First-principles data

Compound; Symmetry; Case; Functional; Calculated energy gap [eV]
TaOI2; C2/m, no. 12; ultrathin sheet, number of layers: 1; r2SCAN+rVV10; 1.26
MgIn2; C2/c, no. 15; -; DFT-HSE06; 0.00
TaNbNi; Fmmm, no. 69; -; HSE12s; 0.00
WTaMoRu5; Cm, no. 8; -; LDA (VWN); 0.00